We ran HSE12s on Ti7VC2N6 (P1) and found that its electronic DOS in a window of about ±0.4 eV centered on the Fermi energy is 0.326 states/eV per atom.